Relaxed structures from a DFT study of an adatom of Ni on free-standing monolayer GeSe (puckered)

They can include metastable forms and reference structures, such as a clean host or a free molecule. Learned potentials proposed many of the starting structures, and made any amorphous part.

A slab (Ge50NiSe50, charge +2), relaxed in r2SCAN+rVV10:
101
Lattice="18.8253 0 0 0 23.1651 0 0 0 19" pbc="T T F"
Se 1.949 21.48 7.912
Ge 18.775 23.144 7.91
Ge 3.89 0.078 8.04
Se 16.881 21.374 7.981
Ge 11.273 0.021 8.136
Ge 14.98 -0.002 8.063
Ge 7.614 0.055 8.132
Ge 7.534 18.44 8.201
Ge 11.287 18.434 8.215
Ge 3.757 18.491 8.203
Ge 15.057 18.451 8.227
Se 13.132 21.423 8.224
Se 5.725 21.482 8.172
Se 5.618 2.853 8.328
Se 9.427 2.953 8.333
Ge 3.737 4.615 8.317
Ge 15.073 4.645 8.34
Se 9.425 21.443 8.302
Se 1.87 2.848 8.429
Se 13.208 2.896 8.381
Se 16.94 2.878 8.442
Ge 7.519 4.645 8.367
Ge 18.82 4.617 8.361
Ge 11.337 4.67 8.366
Ge 0.003 13.812 8.42
Ge 3.761 13.811 8.424
Ge 7.511 13.842 8.44
Ge 11.298 13.836 8.439
Ge 15.054 13.794 8.409
Se 9.407 16.708 8.442
Ge 0.013 18.558 8.386
Ge 0.002 9.231 8.463
Ge 3.769 9.216 8.475
Ge 7.536 9.172 8.469
Ge 11.264 9.167 8.474
Ge 15.06 9.222 8.47
Se 13.202 16.741 8.468
Se 1.875 16.815 8.513
Se 5.601 16.779 8.486
Se 16.971 16.801 8.493
Se 9.392 7.391 8.607
Se 1.882 7.491 8.573
Se 5.646 7.464 8.591
Se 13.171 7.476 8.581
Se 16.946 7.492 8.573
Se 1.881 12.091 8.616
Se 5.648 12.097 8.616
Se 9.403 12.138 8.63
Se 13.16 12.083 8.607
Se 16.948 12.089 8.611
Ge 2.196 21.233 10.323
Se 18.794 0.471 10.45
Ge 16.817 20.858 10.384
Se 3.693 0.316 10.593
Se 15.086 0.392 10.573
Se 7.554 0.613 10.626
Se 11.296 0.578 10.619
Se 7.534 19.153 10.629
Se 3.754 19.399 10.638
Ge 5.672 2.26 10.741
Se 11.292 19.136 10.651
Se 15.026 19.261 10.696
Ge 5.792 20.992 10.661
Ge 13.071 20.953 10.71
Ge 1.91 2.151 10.836
Ge 13.211 2.219 10.805
Ge 9.454 2.351 10.778
Se 0.002 5.11 10.826
Se 3.748 5.089 10.798
Se 15.072 5.119 10.823
Ge 9.423 20.865 10.775
Ge 16.854 2.183 10.852
Se 7.485 5.01 10.873
Se 11.319 5.07 10.868
Se 0.001 9.771 10.932
Se 3.767 9.772 10.94
Se 7.533 9.764 10.926
Se 11.274 9.757 10.931
Se 15.056 9.772 10.936
Se 0.005 14.503 10.869
Se 3.755 14.477 10.872
Se 7.505 14.522 10.885
Se 11.299 14.51 10.885
Se 15.062 14.462 10.853
Ge 9.406 16.243 10.937
Se 18.71 19.167 10.873
Ge 1.881 6.843 11.014
Ge 5.628 6.802 11.033
Ge 13.188 6.842 11.031
Ge 16.951 6.855 11.018
Ge 1.893 16.217 10.988
Ge 5.614 16.227 10.973
Ge 13.199 16.207 10.954
Ge 16.927 16.2 10.973
Ni 0.079 21.448 11.037
Ge 9.396 6.759 11.052
Ge 1.883 11.503 11.085
Ge 5.652 11.5 11.081
Ge 9.403 11.501 11.09
Ge 13.16 11.493 11.073
Ge 16.943 11.503 11.082

A slab (Ge50NiSe50, charge +2), relaxed in r2SCAN+rVV10:
101
Lattice="18.8253 0 0 0 23.1651 0 0 0 19" pbc="T T F"
Se 16.803 21.34 7.721
Se 2.033 21.478 7.699
Ge 14.967 0.03 7.984
Ge 3.906 0.135 7.987
Ge 3.759 18.536 8.048
Ge 15.029 18.488 8.043
Ge 11.251 0.047 8.078
Ge 7.626 0.079 8.079
Ge 7.527 18.467 8.074
Ge 11.27 18.456 8.077
Ge 18.816 18.595 8.066
Se 5.733 21.527 8.11
Se 13.109 21.459 8.123
Ge 0.001 13.802 8.197
Ge 3.756 13.81 8.223
Ge 15.055 13.8 8.209
Se 16.954 16.843 8.25
Se 9.42 21.454 8.226
Se 5.618 2.84 8.278
Se 13.23 2.847 8.323
Se 9.435 2.959 8.278
Ge 3.681 4.533 8.255
Ge 15.139 4.546 8.269
Ge 18.823 4.523 8.297
Ge 7.519 4.649 8.302
Ge 11.363 4.65 8.302
Ge 7.542 9.144 8.309
Ge 11.274 9.144 8.311
Ge 0.001 9.208 8.32
Ge 3.757 9.19 8.324
Ge 15.073 9.2 8.321
Ge 11.294 13.849 8.272
Ge 7.506 13.852 8.273
Se 9.393 16.728 8.286
Se 5.6 16.799 8.31
Se 13.178 16.756 8.279
Se 1.863 16.866 8.286
Se 1.826 2.737 8.433
Se 16.994 2.754 8.427
Se 5.645 7.441 8.447
Se 13.182 7.455 8.441
Se 1.879 12.084 8.421
Se 5.644 12.102 8.442
Se 13.16 12.097 8.434
Se 16.943 12.086 8.416
Ge 18.79 22.919 8.433
Se 9.404 7.364 8.475
Se 1.875 7.469 8.465
Se 16.951 7.473 8.466
Se 9.4 12.148 8.463
Ge 16.736 20.96 10.128
Ge 2.231 21.278 10.114
Se 15.142 0.32 10.527
Se 7.517 19.132 10.521
Se 11.289 19.112 10.53
Se 15.039 19.265 10.527
Se 18.732 19.324 10.5
Se 3.719 19.389 10.505
Se 3.692 0.337 10.559
Se 7.569 0.613 10.575
Se 11.296 0.57 10.57
Se 15.079 14.5 10.648
Se 18.821 14.525 10.634
Ge 13.063 20.934 10.598
Ge 5.774 20.974 10.586
Ni 0.045 21.666 10.598
Ge 13.237 2.172 10.742
Ge 5.676 2.252 10.694
Ge 9.459 2.361 10.727
Se 3.754 5.102 10.718
Se 15.075 5.122 10.734
Se 3.727 14.506 10.664
Se 7.491 14.529 10.721
Se 11.303 14.521 10.721
Ge 16.939 16.241 10.731
Ge 9.414 20.839 10.687
Se 7.494 5.045 10.795
Se 0.001 5.088 10.755
Se 11.338 5.08 10.79
Se -0.001 9.797 10.777
Se 3.763 9.785 10.779
Se 7.531 9.767 10.76
Se 11.282 9.768 10.761
Se 15.058 9.793 10.777
Ge 1.869 16.249 10.759
Ge 5.597 16.241 10.788
Ge 9.398 16.245 10.778
Ge 13.202 16.229 10.758
Ge 1.979 2.224 10.897
Ge 16.816 2.209 10.885
Ge 1.875 6.838 10.916
Ge 5.625 6.833 10.902
Ge 9.414 6.782 10.936
Ge 16.956 6.848 10.919
Ge 13.208 6.86 10.902
Ge 1.883 11.526 10.899
Ge 5.652 11.508 10.908
Ge 9.404 11.506 10.919
Ge 13.161 11.51 10.901
Ge 16.942 11.53 10.895
Se 18.816 0.637 11.301

A slab (Ge50NiSe50, charge +2, net moment 2 μB), relaxed in r2SCAN+rVV10:
101
Lattice="18.8253 0 0 0 23.1651 0 0 0 19" pbc="T T F"
Se 1.949 21.421 7.928
Ge 18.783 23.086 7.929
Ge 3.863 0.026 7.986
Ge 7.593 0.015 8.04
Ge 3.737 4.56 8.043
Ge 7.524 4.607 8.044
Ge 11.318 4.626 8.045
Ge -0.001 9.216 8.028
Ge 3.757 9.208 8.018
Ge 7.523 9.192 8.002
Ge 11.288 9.191 8.004
Ge 15.067 9.211 8.019
Ge 7.531 18.468 8.048
Se 16.881 21.339 8.009
Ge 14.999 23.126 8.019
Se 5.636 2.833 8.137
Se 9.423 2.898 8.123
Ge 15.079 4.586 8.061
Ge 18.823 4.551 8.084
Se 9.403 7.445 8.142
Se 5.637 7.465 8.146
Se 13.182 7.472 8.145
Ge 0 13.871 8.067
Ge 3.744 13.866 8.058
Ge 7.51 13.875 8.062
Ge 11.297 13.874 8.064
Ge 15.071 13.86 8.052
Ge 3.765 18.534 8.095
Ge 11.283 18.46 8.059
Ge 15.042 18.507 8.129
Se 5.71 21.443 8.122
Ge 11.283 23.155 8.054
Se 1.872 2.796 8.244
Se 13.189 2.866 8.163
Se 1.877 7.476 8.154
Se 16.948 7.475 8.156
Se 1.87 12.129 8.172
Se 5.629 12.137 8.152
Se 13.18 12.134 8.151
Se 16.954 12.13 8.173
Se 9.401 12.152 8.156
Se 9.402 16.724 8.183
Se 13.185 16.75 8.202
Se 5.614 16.781 8.224
Se 9.425 21.418 8.194
Se 13.14 21.398 8.178
Se 16.942 2.82 8.252
Se 1.853 16.881 8.312
Se 16.979 16.872 8.301
Ge 0 18.658 8.361
Se 18.806 0.486 10.442
Ge 2.206 21.155 10.37
Se 3.767 0.433 10.507
Se 15.041 0.483 10.505
Se 7.558 0.608 10.51
Se 11.284 0.595 10.514
Se 7.514 5.141 10.518
Se 0.002 5.175 10.526
Se 3.759 5.159 10.499
Se 11.302 5.167 10.519
Se 15.064 5.179 10.52
Se -0.002 9.791 10.503
Se 3.763 9.793 10.489
Se 7.525 9.793 10.467
Se 11.286 9.792 10.468
Se 15.056 9.795 10.49
Se 3.752 14.428 10.536
Se 7.508 14.439 10.542
Se 11.292 14.432 10.542
Se 15.061 14.425 10.527
Se 0.003 14.453 10.548
Se 7.546 19.08 10.505
Se 11.271 19.06 10.523
Ge 16.764 20.867 10.465
Ge 5.67 2.288 10.59
Ge 13.177 2.288 10.625
Ge 9.434 2.359 10.597
Ge 1.884 6.91 10.614
Ge 5.636 6.896 10.608
Ge 9.403 6.89 10.61
Ge 13.182 6.917 10.612
Ge 16.947 6.917 10.62
Ge 1.881 11.523 10.626
Ge 5.644 11.526 10.606
Ge 9.405 11.526 10.607
Ge 13.169 11.525 10.606
Ge 16.941 11.524 10.628
Se 14.984 19.131 10.607
Se 3.792 19.262 10.553
Ge 5.78 20.899 10.609
Ge 1.928 2.203 10.691
Ge 16.864 2.229 10.702
Ge 5.626 16.16 10.687
Ge 9.403 16.161 10.657
Ge 13.181 16.152 10.667
Ge 16.929 16.157 10.745
Ge 9.419 20.804 10.664
Ge 13.075 20.847 10.663
Ge 1.889 16.167 10.752
Se 18.716 19.15 10.845
Ni 0.088 21.45 11.072

A slab (Ge50NiSe50, charge +2, net moment 2 μB), relaxed in r2SCAN+rVV10:
101
Lattice="18.8253 0 0 0 23.1651 0 0 0 19" pbc="T T F"
Se 16.943 2.987 7.847
Ge 0.042 4.693 7.84
Ge 15.017 4.691 7.841
Ge 0.012 18.404 7.797
Ge 15.049 18.405 7.798
Se 16.944 21.338 7.808
Ge 15.062 23.121 7.784
Ge 18.823 23.125 7.788
Ge 3.786 0.02 7.859
Ge 11.275 0.016 7.858
Ge 3.782 4.601 7.904
Ge 7.532 4.628 7.906
Ge 11.281 4.598 7.906
Ge 0.017 9.229 7.905
Ge 3.789 9.216 7.935
Ge 11.272 9.218 7.935
Ge 15.044 9.23 7.906
Ge 0.009 13.798 7.887
Ge 3.782 13.824 7.926
Ge 7.53 13.844 7.936
Ge 11.279 13.825 7.928
Ge 15.052 13.798 7.888
Ge 3.76 18.488 7.871
Ge 7.53 18.511 7.897
Ge 11.299 18.487 7.873
Ge 7.531 23.15 7.867
Se 1.863 2.868 7.995
Se 5.659 2.879 8.006
Se 9.404 2.877 8.009
Se 13.199 2.865 8.002
Se 1.904 7.49 8.04
Se 13.156 7.493 8.04
Se 16.943 7.5 8.012
Ge 7.531 9.172 7.961
Se 16.943 12.076 8.035
Se 1.892 16.725 8.014
Se 13.168 16.725 8.014
Se 16.943 16.706 7.982
Se 1.88 21.447 7.97
Se 5.634 21.432 8.014
Se 9.426 21.43 8.014
Se 13.181 21.442 7.968
Se 5.641 7.442 8.072
Se 9.42 7.443 8.072
Se 1.904 12.088 8.053
Se 5.664 12.104 8.093
Se 9.397 12.105 8.093
Se 13.157 12.089 8.053
Se 5.643 16.783 8.055
Se 9.416 16.782 8.055
Ge 16.943 20.618 10.157
Se 3.759 0.618 10.335
Se 7.531 0.557 10.336
Se 11.304 0.612 10.335
Se 15.136 0.651 10.273
Se 18.752 0.657 10.278
Ge 16.941 2.546 10.291
Se 15.067 5.197 10.318
Se 18.818 5.195 10.318
Se -0.001 14.402 10.349
Se 15.062 14.402 10.35
Se 0.003 19.077 10.288
Se 3.73 19.128 10.333
Se 11.33 19.127 10.335
Se 15.058 19.076 10.29
Ge 1.999 2.431 10.447
Se 3.74 5.118 10.387
Se 11.321 5.121 10.386
Se 7.531 5.152 10.388
Se 0.005 9.779 10.371
Se 3.773 9.782 10.398
Se 7.53 9.754 10.421
Se 11.288 9.783 10.399
Se 15.056 9.78 10.372
Se 3.766 14.44 10.387
Se 11.295 14.441 10.388
Se 7.53 14.473 10.393
Se 7.53 19.127 10.357
Ge 1.885 20.865 10.427
Ge 13.175 20.865 10.426
Ge 5.688 2.317 10.471
Ge 9.376 2.314 10.474
Ge 13.065 2.423 10.454
Ge 1.89 6.908 10.497
Ge 5.642 6.869 10.531
Ge 9.42 6.871 10.531
Ge 13.171 6.911 10.497
Ge 16.943 6.945 10.472
Ge 1.888 11.512 10.522
Ge 13.173 11.513 10.523
Ge 16.944 11.508 10.507
Ge 1.872 16.136 10.486
Ge 13.189 16.137 10.486
Ge 16.943 16.117 10.465
Ge 5.641 16.189 10.521
Ge 9.419 16.19 10.522
Ge 5.641 20.851 10.477
Ge 9.419 20.85 10.478
Ge 5.658 11.503 10.557
Ge 9.402 11.503 10.558
Ni 16.945 22.653 11.216

A slab (Ge50NiSe50), relaxed in r2SCAN+rVV10:
101
Lattice="18.8253 0 0 0 23.1651 0 0 0 19" pbc="T T F"
Se 2.045 21.366 7.835
Se 16.781 21.362 7.841
Ge 3.864 0.014 7.923
Ge 14.964 0.011 7.925
Ge 7.523 13.842 7.931
Ge 11.302 13.842 7.93
Ge 0 13.875 7.934
Ge 3.733 13.877 7.934
Ge 15.093 13.877 7.935
Ge 7.546 18.423 7.881
Ge 11.279 18.423 7.882
Ge 3.708 4.547 8.027
Ge 15.118 4.548 8.028
Ge 7.53 4.644 7.995
Ge 11.298 4.644 7.994
Ge 0 9.207 7.987
Ge 3.738 9.211 7.97
Ge 7.511 9.24 7.956
Ge 11.315 9.241 7.956
Ge 15.088 9.212 7.97
Se 9.412 12.1 8.049
Se 5.663 16.709 8.014
Se 9.412 16.69 8.029
Se 13.162 16.708 8.013
Ge 3.806 18.508 7.954
Ge 15.019 18.506 7.955
Ge 0 18.699 8.022
Ge 7.559 23.148 7.971
Ge 11.269 23.146 7.972
Se 5.654 2.895 8.127
Se 9.414 2.921 8.126
Se 13.173 2.896 8.129
Ge 0 4.512 8.056
Se 1.87 7.476 8.149
Se 5.632 7.494 8.102
Se 9.413 7.529 8.103
Se 13.195 7.495 8.102
Se 16.956 7.476 8.149
Se 1.868 12.138 8.094
Se 5.607 12.147 8.076
Se 13.219 12.147 8.076
Se 16.958 12.138 8.094
Se 1.834 16.901 8.107
Se 16.991 16.901 8.106
Se 5.698 21.421 8.112
Se 9.414 21.409 8.086
Se 13.129 21.419 8.113
Se 1.852 2.773 8.256
Se 16.974 2.773 8.255
Ge 0 22.887 8.334
Se 7.568 19.01 10.346
Se 11.257 19.009 10.346
Ge 2.197 21.048 10.312
Ge 16.638 21.031 10.319
Se 3.793 0.525 10.434
Se 15.034 0.525 10.434
Se 7.557 0.573 10.429
Se 11.271 0.572 10.43
Se 7.531 5.226 10.449
Se 11.296 5.227 10.448
Se 0 9.832 10.434
Se 3.753 9.829 10.417
Se 7.512 9.843 10.404
Se 11.314 9.844 10.404
Se 15.074 9.83 10.417
Se 7.523 14.415 10.383
Se 11.301 14.414 10.383
Se 0 14.494 10.379
Se 3.734 14.506 10.383
Se 15.092 14.507 10.384
Se 3.856 19.01 10.415
Se 14.967 19.004 10.417
Se 0.001 5.161 10.494
Se 3.773 5.196 10.468
Se 15.054 5.197 10.469
Ge 5.627 11.567 10.534
Ge 9.413 11.569 10.509
Ge 13.199 11.568 10.534
Ge 9.413 16.125 10.5
Ge 1.867 16.237 10.542
Ge 5.65 16.195 10.479
Ge 13.174 16.195 10.478
Ge 16.959 16.237 10.541
Se 18.822 19.393 10.458
Ge 9.413 20.749 10.523
Ni 0.005 21.802 10.493
Ge 5.68 2.284 10.57
Ge 9.414 2.318 10.579
Ge 13.149 2.282 10.572
Ge 1.878 6.905 10.608
Ge 5.64 6.947 10.561
Ge 13.186 6.948 10.561
Ge 16.948 6.905 10.608
Ge 9.413 6.959 10.565
Ge 1.877 11.562 10.552
Ge 16.95 11.562 10.552
Ge 5.724 20.733 10.559
Ge 13.103 20.731 10.56
Ge 2.014 2.321 10.732
Ge 16.812 2.32 10.731
Se 0 0.757 11.165

A slab (Ge50NiSe50), relaxed in r2SCAN+rVV10:
101
Lattice="18.8253 0 0 0 23.1651 0 0 0 19" pbc="T T F"
Se 1.978 21.171 7.434
Ge 18.759 18.33 7.691
Ge 3.783 18.442 7.819
Ge 3.761 23.052 7.817
Ge 3.773 13.764 7.9
Ge 18.816 13.809 7.941
Se 1.91 16.705 7.935
Ge 7.537 18.492 7.93
Ge 7.61 0.026 8.029
Ge 7.523 13.829 7.978
Ge 11.295 13.883 8.021
Ge 15.02 13.857 8.008
Se 16.886 16.659 7.983
Ge 11.295 18.499 7.974
Se 5.717 21.441 7.984
Ge 3.764 9.213 8.077
Ge 7.562 9.197 8.075
Ge 11.263 9.181 8.101
Ge 15.037 9.215 8.121
Ge 18.794 9.219 8.089
Se 1.876 12.061 8.097
Se 5.665 12.057 8.105
Se 16.909 12.119 8.143
Se 5.655 16.75 8.064
Se 9.398 16.761 8.076
Se 13.171 16.777 8.074
Ge 15.067 18.542 8.073
Ge 15.117 0.085 8.249
Ge 7.488 4.544 8.193
Ge 3.739 4.625 8.189
Ge 11.317 4.577 8.218
Ge 15.093 4.555 8.239
Se 5.663 7.497 8.234
Se 9.413 12.136 8.155
Se 13.15 12.121 8.194
Se 9.466 21.444 8.161
Se 17.07 21.566 8.237
Ge 11.385 23.149 8.151
Se 5.57 2.826 8.325
Se 9.412 2.857 8.307
Ge 18.787 4.648 8.268
Se 9.405 7.427 8.287
Se 1.859 7.498 8.259
Se 13.158 7.476 8.267
Se 16.917 7.492 8.31
Se 13.281 21.454 8.287
Se 13.204 2.846 8.394
Se 1.835 2.945 8.424
Ge 0.292 22.999 8.369
Se 16.994 2.836 8.487
Ge 1.776 20.612 9.795
Se 0.052 18.949 10.137
Se 3.521 0.263 10.344
Se 3.766 14.413 10.338
Se 3.715 19.21 10.284
Se 0.025 14.448 10.371
Se 7.505 14.458 10.427
Se 15.055 14.51 10.447
Ge 1.904 16.156 10.427
Se 11.281 19.027 10.435
Se 7.487 19.099 10.38
Ge 5.669 20.905 10.439
Se 7.494 0.464 10.52
Se 3.767 9.842 10.515
Se 11.271 9.843 10.538
Se 7.541 9.855 10.512
Se 18.81 9.872 10.523
Se 11.288 14.521 10.451
Ge 5.619 16.154 10.516
Ge 9.394 16.211 10.543
Ge 16.952 16.209 10.456
Ge 13.199 16.303 10.545
Se 15.139 18.974 10.503
Se 11.278 0.505 10.625
Se 7.488 5.152 10.631
Se 3.782 5.307 10.624
Se 15.039 9.868 10.556
Ge 1.885 11.588 10.578
Ge 5.654 11.574 10.582
Ge 9.409 11.596 10.62
Ge 16.925 11.607 10.614
Ge 9.435 20.767 10.597
Ge 17.68 21.212 10.642
Ni 0.91 22.537 10.574
Se 15.105 0.528 10.729
Ge 5.48 2.019 10.7
Ge 9.383 2.227 10.745
Se 11.283 5.176 10.663
Se 0.004 5.26 10.707
Se 15.028 5.265 10.673
Ge 1.891 7.019 10.734
Ge 5.684 6.987 10.703
Ge 13.13 6.965 10.735
Ge 13.142 11.587 10.653
Ge 13.307 20.637 10.705
Ge 13.165 2.215 10.846
Ge 9.378 6.879 10.753
Ge 16.918 6.989 10.784
Ge 2.111 2.442 10.875
Ge 16.742 2.509 10.972
Se 0.03 1.216 11.566

A slab (Ge50NiSe50), relaxed in r2SCAN+rVV10:
101
Lattice="18.8253 0 0 0 23.1651 0 0 0 19" pbc="T T F"
Ge 3.864 0.012 8
Ge 7.524 18.412 8.039
Ge 11.281 18.411 8.043
Ge 7.553 23.127 8.048
Ge 14.996 23.122 8.022
Ge 18.816 23.061 8.014
Ge 3.737 4.599 8.112
Ge 15.094 4.58 8.124
Ge 18.819 4.559 8.128
Ge 7.561 4.673 8.08
Ge 11.296 4.655 8.084
Ge 3.744 9.229 8.136
Ge 7.507 9.247 8.125
Ge 15.081 9.233 8.138
Ge 11.326 9.25 8.126
Ge 7.521 13.826 8.115
Ge 11.289 13.829 8.113
Ge 3.738 13.872 8.148
Ge 15.081 13.872 8.139
Ge 3.765 18.457 8.101
Ge 15.039 18.454 8.115
Se 1.99 21.426 8.062
Se 16.864 21.365 8.096
Ge 11.286 23.116 8.052
Se 5.674 2.935 8.177
Se 9.421 2.923 8.202
Se 13.17 2.907 8.203
Se 9.418 7.543 8.232
Ge 18.823 9.233 8.158
Se 9.406 12.08 8.243
Ge -0.002 13.892 8.174
Se 5.643 16.694 8.21
Se 9.401 16.689 8.205
Se 13.159 16.688 8.203
Se 5.68 21.405 8.212
Se 9.413 21.39 8.193
Se 13.148 21.381 8.216
Se 1.868 2.825 8.27
Se 16.96 2.811 8.289
Se 1.871 7.497 8.282
Se 5.625 7.495 8.253
Se 13.204 7.498 8.26
Se 16.951 7.498 8.285
Se 1.863 12.142 8.301
Se 5.615 12.129 8.26
Se 13.2 12.135 8.254
Se 16.958 12.145 8.3
Se 1.826 16.837 8.33
Se 16.988 16.842 8.321
Ge 18.82 18.674 8.433
Se 0.012 0.446 10.513
Se 15.011 0.537 10.506
Se 3.837 0.588 10.495
Se 7.55 0.59 10.495
Se 11.281 0.571 10.501
Se 7.543 5.212 10.547
Se 11.295 5.207 10.549
Se 7.548 19.035 10.491
Se 11.258 19.032 10.496
Se 3.801 19.057 10.541
Ge 2.274 21.129 10.542
Ge 13.144 2.302 10.647
Ge 5.712 2.352 10.623
Se 3.758 5.15 10.572
Se 15.071 5.149 10.58
Se 0 5.158 10.577
Se 3.754 9.811 10.591
Se 7.512 9.805 10.582
Se 11.312 9.814 10.582
Se 15.066 9.82 10.592
Se 18.823 9.812 10.614
Se 7.523 14.415 10.567
Se 11.283 14.412 10.565
Se 3.756 14.46 10.598
Se 15.057 14.46 10.588
Se 18.822 14.495 10.626
Se 14.981 19.023 10.565
Ge 9.405 20.772 10.641
Ge 16.67 20.962 10.579
Ge 1.937 2.233 10.714
Ge 16.892 2.202 10.731
Ge 9.423 2.311 10.652
Ge 1.879 6.886 10.729
Ge 5.635 6.906 10.702
Ge 9.421 6.949 10.685
Ge 13.197 6.904 10.709
Ge 16.947 6.886 10.732
Ge 1.877 11.544 10.75
Ge 5.632 11.543 10.716
Ge 9.409 11.53 10.7
Ge 16.946 11.548 10.75
Ge 13.189 11.554 10.712
Ge 9.403 16.135 10.676
Ge 5.647 16.171 10.678
Ge 13.161 16.167 10.67
Ge 5.694 20.759 10.671
Ge 13.116 20.753 10.676
Ge 1.893 16.222 10.768
Ge 16.921 16.214 10.762
Se 18.738 19.103 10.903
Ni 0.08 21.36 11

A slab (Ge50NiSe50, net moment 2 μB), relaxed in r2SCAN+rVV10:
101
Lattice="18.8253 0 0 0 23.1651 0 0 0 19" pbc="T T F"
Ge -0.001 18.302 7.408
Se 1.935 21.32 7.42
Se 16.905 21.355 7.444
Ge 0 13.803 7.72
Ge 3.79 13.809 7.741
Ge 15.036 13.807 7.742
Se 1.938 16.68 7.727
Se 16.887 16.681 7.729
Ge 3.767 18.504 7.714
Ge 7.539 18.498 7.741
Ge 11.298 18.504 7.745
Ge 15.072 18.521 7.726
Ge 3.774 23.132 7.702
Ge 15.052 23.158 7.722
Ge 7.529 13.868 7.808
Ge 11.304 13.867 7.808
Ge 7.542 23.142 7.81
Ge 11.286 23.145 7.812
Ge 0 9.213 7.875
Ge 3.772 9.208 7.882
Ge 7.552 9.187 7.877
Ge 11.269 9.186 7.877
Ge 15.053 9.207 7.881
Se 1.896 12.09 7.911
Se 16.93 12.089 7.912
Se 5.647 16.779 7.872
Se 9.42 16.763 7.879
Se 13.193 16.793 7.881
Se 5.657 21.411 7.852
Se 9.415 21.405 7.904
Se 13.177 21.423 7.859
Se 9.409 2.861 8.047
Ge 3.7 4.547 7.988
Ge 15.119 4.549 7.986
Ge 0 4.581 8.04
Ge 7.497 4.568 7.952
Ge 11.319 4.572 7.952
Se 5.658 7.479 8.039
Se 13.165 7.478 8.034
Se 5.678 12.099 7.952
Se 13.15 12.095 7.954
Se 9.416 12.156 7.972
Ge 0.023 22.922 8.039
Se 5.602 2.838 8.089
Se 13.215 2.843 8.091
Se 9.41 7.436 8.069
Se 1.882 7.493 8.068
Se 16.942 7.491 8.068
Se 1.822 2.827 8.283
Se 17 2.827 8.274
Se 0.003 18.96 9.826
Ge 1.645 20.84 9.81
Ge 17.221 20.875 9.828
Se 0.001 14.457 10.149
Se 3.664 0.348 10.219
Se 15.151 0.371 10.235
Se 3.763 14.465 10.179
Se 11.314 14.511 10.25
Se 15.065 14.465 10.18
Ge 1.884 16.188 10.213
Ge 16.943 16.189 10.214
Se 7.511 19.07 10.192
Se 11.325 19.076 10.196
Se 3.676 19.161 10.167
Se 15.171 19.186 10.176
Se 7.526 0.46 10.292
Se 11.291 0.463 10.293
Se 7.545 9.842 10.317
Se 11.28 9.837 10.318
Se 15.051 9.847 10.321
Se 0 9.865 10.311
Se 3.775 9.851 10.321
Se 7.521 14.509 10.251
Ge 5.62 16.227 10.329
Ge 9.418 16.234 10.345
Ge 13.213 16.23 10.335
Ge 5.615 20.815 10.311
Ge 13.223 20.824 10.317
Se 7.512 5.145 10.402
Se 11.307 5.148 10.402
Se 3.781 5.252 10.418
Se 15.04 5.254 10.417
Ge 1.891 11.589 10.388
Ge 5.666 11.574 10.418
Ge 9.414 11.578 10.432
Ge 13.16 11.569 10.42
Ge 16.933 11.587 10.389
Ge 9.416 20.779 10.354
Ni 0.047 22.532 10.38
Ge 5.563 2.079 10.493
Ge 13.243 2.093 10.5
Ge 9.408 2.207 10.479
Se -0.002 5.236 10.467
Ge 5.679 6.944 10.502
Ge 9.408 6.859 10.531
Ge 13.141 6.946 10.497
Ge 1.895 6.974 10.538
Ge 16.928 6.975 10.538
Ge 2.119 2.383 10.745
Ge 16.692 2.408 10.738
Se 18.813 1.305 11.592

A slab (Ge50NiSe50, net moment 2 μB), relaxed in r2SCAN+rVV10:
101
Lattice="18.8253 0 0 0 23.1651 0 0 0 19" pbc="T T F"
Se 1.971 21.31 7.533
Se 16.854 21.31 7.533
Ge 0 18.482 7.643
Ge 0 13.828 7.792
Ge 3.765 13.836 7.811
Ge 15.06 13.835 7.811
Se 1.899 16.78 7.845
Se 16.926 16.78 7.846
Ge 3.795 18.505 7.776
Ge 7.542 18.469 7.774
Ge 11.284 18.469 7.775
Ge 15.03 18.505 7.776
Ge 3.785 23.153 7.803
Ge 15.041 23.153 7.802
Ge 0 9.205 7.938
Ge 3.756 9.202 7.934
Ge 7.541 9.199 7.918
Ge 11.284 9.199 7.918
Ge 15.07 9.202 7.933
Ge 7.524 13.857 7.851
Ge 11.302 13.857 7.85
Se 5.658 16.745 7.902
Se 9.413 16.732 7.922
Se 13.167 16.746 7.903
Se 5.667 21.428 7.94
Se 13.158 21.429 7.939
Ge 7.544 23.161 7.877
Ge 11.281 23.161 7.877
Ge 3.691 4.537 8.038
Ge 15.134 4.537 8.038
Ge 7.501 4.586 7.996
Ge 11.324 4.586 7.996
Se 1.884 12.109 7.986
Se 5.647 12.117 7.999
Se 9.413 12.136 8.001
Se 13.178 12.116 7.999
Se 16.942 12.109 7.985
Se 9.413 21.421 7.958
Se 5.612 2.851 8.135
Se 9.413 2.879 8.099
Se 13.213 2.851 8.134
Ge 0 4.542 8.091
Se 1.876 7.481 8.129
Se 5.65 7.484 8.081
Se 9.413 7.461 8.104
Se 13.175 7.484 8.081
Se 16.95 7.481 8.129
Ge 0 22.835 8.233
Se 1.828 2.797 8.33
Se 16.997 2.797 8.33
Ge 1.88 20.885 9.956
Ge 16.945 20.884 9.956
Se 0 19.124 10.084
Se 0 14.495 10.222
Se 3.748 14.496 10.249
Se 15.078 14.495 10.249
Se 3.763 19.089 10.241
Se 7.532 19.052 10.23
Se 11.294 19.052 10.23
Se 15.062 19.091 10.242
Se 3.697 0.389 10.326
Se 15.128 0.39 10.326
Se 7.518 14.477 10.297
Se 11.307 14.477 10.297
Ge 1.874 16.232 10.315
Ge 16.952 16.231 10.315
Se 7.537 0.489 10.355
Se 11.289 0.489 10.355
Se 7.518 5.168 10.445
Se 11.307 5.169 10.445
Se 15.059 9.85 10.372
Se 0 9.861 10.375
Se 3.766 9.85 10.372
Se 7.533 9.851 10.358
Se 11.292 9.85 10.358
Ge 5.632 16.223 10.365
Ge 9.413 16.195 10.392
Ge 13.193 16.222 10.365
Ge 5.664 20.793 10.389
Ge 9.412 20.773 10.399
Ge 13.16 20.795 10.388
Ge 9.412 2.235 10.535
Se 0 5.205 10.521
Se 3.786 5.24 10.468
Se 15.04 5.241 10.468
Ge 5.67 6.949 10.546
Ge 13.155 6.949 10.545
Ge 1.886 11.586 10.459
Ge 5.652 11.578 10.466
Ge 9.413 11.584 10.463
Ge 13.173 11.578 10.466
Ge 16.939 11.586 10.459
Ni -0.001 22.177 10.511
Ge 5.593 2.131 10.552
Ge 13.232 2.131 10.552
Ge 1.891 6.948 10.599
Ge 9.413 6.885 10.567
Ge 16.935 6.948 10.598
Ge 2.09 2.367 10.807
Ge 16.735 2.367 10.807
Se 0 1.09 11.467
